1. TaV2C3 (space group P-6m2): PBEsol enthalpy of formation -0.36 eV per atom
2. MgZn5O6 (space group #157), ε_biax = -1.5% in the (0001) plane: rigid-ion Morse (force field) energy relative to the unstrained structure 3.111 meV per atom, average in-plane stress (tensile positive) -2.910 GPa